Computed values

[DFT-PBE] BeZnO2 (P3m1, #156), biaxially strained by +1.5% in the (0001) plane, cell otherwise fixed: static dielectric constant = 11.7
[DFT-PBE] low quartz (silica), -1% biaxial strain parallel to (0001): static dielectric constant = 4.6 [lab value: unstrained SiO2 (hexagonal, P3121): static permittivity = 4.5 (at 1 MHz)]
[DFT-PBEsol] ScCu2InO4 (P-3m1, #164) (remark: doubtful): static dielectric constant = 11.3
[DFT-PBE] Sr2AlSbO6 (Fm-3m, #225): static dielectric constant = 20.8